When monoclinic In3Al2GaP5Bi (space group Cm, no. 8) is calculated with HSEsol, the conduction-band effective mass is 0.14 m0. When monoclinic InAl2GaP2Sb2 (space group Pm, no. 6) is calculated with r2SCAN, the conduction-band effective mass is 0.16 m0. We ran r2SCAN+D3(BJ)-ATM on Ca2Y4SO7 (space group R3m) and found that its conduction-band effective mass is 0.74 m0. We ran PBEsol on tetragonal ScNbO4 (space group I41/a, no. 88) and found that its conduction-band effective mass is 1.77 m0. We ran r2SCAN on trigonal RbKPtC2 (space group P3m1, no. 156) and found that its conduction-band effective mass is 0.28 m0. When monoclinic ZnCd2HgSe4 (space group Cm, no. 8) is calculated with r2SCAN, the conduction-band effective mass is 0.07 m0. When MgCdZn3Se5 (space group R3m) is calculated with BLYP, the conduction-band effective mass is 0.09 m0. When orthorhombic CsAuCdSe2 (space group Cmme, no. 67) is calculated with r2SCAN, the conduction-band effective mass is 0.34 m0.